amorphous InGaZnO4 of low density (5.24 g/cm³), In atom (bonded to 5 O; 3.58 Å from the defect) at interstitial H (charge +1; as a hydroxyl; nearest metals Zn at 2.4 Å, Zn at 2.5 Å, In at 2.7 Å, Ga at 3.5 Å and In at 3.6 Å)
functional: r2SCAN
remark: not checked against measurements; a learned potential made the glass; without the cell's charged background, about 0.2 eV higher per unit of positive charge; with the core hole its sign may differ
initial-state In 1s binding-energy shift (relative to its element's mean in the defect-free film): -0.50 eV
initial-state In 1s binding-energy shift (relative to the same atom without the defect): -0.03 eV